LDA on r²SCAN+rVV10 geometries run on free-standing wurtzite (P6_3mc) GaN(0001) slab with 2 cation layers, 2 by 2 cell, the positive face taking up 3 F⁻ and the negative face the same number of H⁺ for every 35 Å² (remark: not checked against measurements) finished: surface energy (mean of both faces, relative to the crystal and free HF at 0 K) = 0.09 J/m², energy relative to the bulk wurtzite (P63mc) phase and free HF at 0 K = 47.6 meV per cation